Simulation summary

iron(II) chromate (I-4) was studied in r2SCAN, where its formation enthalpy equals -1.71 eV per atom.

CrCs2Br4 (Cmce) was studied in PBE, where its formation enthalpy equals -1.35 eV per atom.

Within r²SCAN+U, IrUO6 (R-3) is found to have a formation enthalpy of -1.86 eV per atom.

Ni2Cd5O8 (Immm) was studied in r²SCAN+U, where its formation enthalpy equals -1.16 eV per atom.

Cs3NiO4 (P-1) was studied in r²SCAN+U, where its formation enthalpy equals -1.19 eV per atom.

Within PBE, LaCu3Fe4O12 (Im-3) is found to have a formation enthalpy of -1.32 eV per atom.

MoSiN2S (P3m1) was studied in r²SCAN+rVV10, where its formation enthalpy equals -1.04 eV per atom.

Ni2KTeO6 (Ama2) was studied in r²SCAN+rVV10, where its formation enthalpy equals -1.34 eV per atom.

AgTlCs2F6 (R-3m) was studied in r2SCAN, where its formation enthalpy equals -2.28 eV per atom.

AlZnMn4Mo2 (R-3m) was studied in r2SCAN, where its formation enthalpy equals -0.05 eV per atom.

MnCuKTe2 (P4/nmm) was studied in r2SCAN, where its formation enthalpy equals -0.63 eV per atom.

Be5Mn9Si13 (I4mm) was studied in PBEsol, where its formation enthalpy equals -0.47 eV per atom.

Within r²SCAN+U+rVV10, CoCsCl4 (I41/a) is found to have a formation enthalpy of -1.26 eV per atom.

Within r²SCAN0, BeLiCl3 (C2/m) is found to have a formation enthalpy of -1.83 eV per atom.

Within r2SCAN, Cr5NaSe8 (C2/m) is found to have a formation enthalpy of -0.87 eV per atom.

Ni2CaGeSi (I4mm) was studied in r2SCAN, where its formation enthalpy equals -0.61 eV per atom.